crystal & space group & system & functional & remark & result \\
\hline
In$_5$N$_4$P & R3m, no. 160 & uniaxially strained by -1% along [11$\bar{2}$0] & DFT (r2SCAN) & - & cell length a 3.642 Å; unit-cell edge length c 45.56 Å; theoretical density 6.340 g/cc; mean nearest-neighbour (NN) spacing 2.197 Å; smallest first-neighbour distance of nitrogen 2.145 Å; maximum distance from N to its first-shell neighbors 2.211 Å \\
Ag9Li & P4/m & on the lattice of Ag9Cu & DFT (r2SCAN) & - & calculated E$_{gap}$ 0.00 eV \\
SnTiO4 & Cc & - & DFT (r2SCAN) & - & theoretical density 2.671 g/cc; mean nearest-neighbour (NN) spacing 1.829 Å; cell length a 10.02 Å; cell parameter along the b axis 5.942 Å; unit-cell edge length c 10.19 Å; ∠(a, c) of the conventional cell 109.1 degrees \\
Sr4SbPBr2 & P21/m & - & hybrid DFT (HSE06) & - & calculated E$_{gap}$ 1.59 eV \\
SnSi$_2$O$_6$ & C222, no. 21 & ordering with C222 symmetry, 33% of pairs unlike & DFT (PBEsol) & - & volume 16.0 Å³ per atom \\
Zr$_2$Pt$_3$S$_3$Se$_7$ & P3m1, no. 156 & - & r2SCAN+D3(BJ) & - & volume 21.9 Å³ per atom \\
FePd$_2$PtNi$_4$ & Pm, no. 6 & - & BEEF-vdW & doubtful: it includes the strain energy of another functional's geometry & formation energy from the elements -0.02 eV atom⁻¹ \\
MoPt$_3$ & P6$_3$/mmc, no. 194 & - & DFT (PBEsol) & - & volume 15.0 Å³ per atom \\
CsClF & I4/mmm & - & hybrid DFT (HSE06) & - & calculated E$_{gap}$ 4.79 eV \\
SrPd$_2$AsP$_3$ & Imm2, no. 44 & ε$_{biax}$ = +1.6% in the (010) plane & mBEEF & - & volume 20.4 Å³ per atom \\
Au$_2$Cu & Cmcm, no. 63 & ε$_{biax}$ = -1% in the (001) plane & DFT (PBEsol) & - & volume 15.1 Å³ per atom \\
Pb$_3$SnHgS$_5$ & R3m, no. 160 & - & DFT (r2SCAN) & - & calculated E$_{gap}$ 0.60 eV \\
ordered Mg$_2$Si$_{0.5}$Ge$_{0.5}$O$_4$ & F$\bar{4}$3m, no. 216 & ε$_{biax}$ = -1.5% in the (001) plane & TASK & - & calculated minimum direct band gap 6.189 eV \\
Mg$_3$NbAu$_4$ & P4/mmm, no. 123 & ε$_{biax}$ = -1% in the (001) plane & DFT (PBEsol) & - & strain energy E$_s$ 1.153 meV atom⁻¹; mean biaxial stress (tension positive) -1.006 GPa \\
CsCuF6 & R-3 & +1.5% biaxial strain in the (10-10) plane & DFT (r2SCAN) & - & volume 16.7 Å³ per atom \\
Hf$_3$MoC$_4$ & I4/mmm, no. 139 & - & DFT (r2SCAN) & - & DOS near E$_F$ (about ±0.2 eV) 0.333 states/eV per atom \\
PtNi3SiGe & P-6m2 & - & DFT (r2SCAN) & - & DOS near E$_F$ (about ±0.2 eV) 0.571 states/eV per atom \\
Li$_4$Co$_7$O$_{16}$ & P2$_1$, no. 4 & - & r2SCAN+rVV10 & - & net magnetic moment μ 0.41 μB per atom \\
FeTlO3 & R-3 & +2.25% shear strain between [1-100] and [11-20] & DFT (r2SCAN) & doubtful: two programs disagree under PBEsol & k at 193 nm 1.602 \\
Cs$_4$KCuO$_2$S & P4/mmm, no. 123 & - & DFT (PBEsol) & - & volume 32.7 Å³ per atom \\
FeB$_2$ & Pmmn, no. 59 & keeping the RuB$_2$ lattice & DFT (r2SCAN) & - & mean nearest-neighbour (NN) spacing 1.943 Å; average distance from the Fe site to its 8 nearest neighbors 2.184 Å \\
ZrNi$_2$Si$_2$ & I4/mmm, no. 139 & - & DFT (PBEsol) & - & elastic stiffness c33 293.3 GPa; elastic stiffness c44 103.5 GPa; Poisson's ratio from the Hill-averaged bulk and shear moduli 0.296; polycrystalline longitudinal elastic wave velocity v$_l$ 6.790 km/s; transverse wave speed c$_T$ in a polycrystalline solid 3.657 km/s; θ$_D$ from elastic constants 511.5 K \\
Ag$_2$MgI$_4$ & Cmmm, no. 65 & - & vdW-DF2 & without LO-TO splitting & highest optical phonon frequency at Γ 221 cm-1 \\
MgV$_2$O$_5$ & Cmcm, no. 63 & external pressure of 9 GPa & DFT (PBEsol) & doubtful: the result may have an error that comes from the set-up or the analysis & maximum site-projected spin moment 0.663 Bohr magnetons \\
C3H6WN2O6 & P21/m & - & r2SCAN+rVV10 & - & formation energy from the elements -0.61 eV atom⁻¹ \\
Nb$_2$AuCuAg$_4$Te$_8$ & I-4m2, tetragonal & at 4.5 GPa & hybrid DFT (HSE06) & - & cell length a 8.662 Å; unit-cell edge length c 11.83 Å; theoretical density 7.105 g/cc; mean nearest-neighbour (NN) spacing 2.621 Å; smallest first-neighbour distance of copper 2.521 Å; maximum distance from Cu to its first-shell neighbors 2.521 Å \\
ZrRhGa & P6$_3$/mmc, no. 194 & - & vdW-DF-C09 & - & volume 16.2 Å³ per atom \\
V$_2$Ni$_3$Pd$_3$ & Fmmm, no. 69 & - & DFT (r2SCAN) & - & DOS near E$_F$ (about ±0.2 eV) 0.831 states/eV per atom; spin polarization near the Fermi level 90.06 %; Hill shear modulus 77.20 GPa; polycrystalline Young's modulus (Hill) 204.2 GPa; maximum site-projected spin moment 1.533 Bohr magnetons; Poisson's ratio from the Hill-averaged bulk and shear moduli 0.323 \\
ordered Hf$_{0.5}$Ti$_{2.5}$Sn$_2$ & P4/m, no. 83 & ε$_{biax}$ = +1.5% in the (001) plane & HSEsol & - & calculated E$_{gap}$ 0.00 eV \\
Nb$_6$Pd$_7$ & R$\bar{3}$m, no. 166 & - & DFT (r2SCAN) & - & formation energy from the elements -0.16 eV atom⁻¹ \\
Ta$_2$PdS$_6$ & C2/m, no. 12 & ε$_{biax}$ = +2% in the (100) plane & HSEsol & - & calculated minimum direct band gap 0.931 eV \\
Sc$_3$Ni$_2$Cu & P$\bar{3}$m1, no. 164 & ε$_{biax}$ = -1.6% in the (0001) plane & hybrid DFT (HSE06) & - & volume 16.0 Å³ per atom \\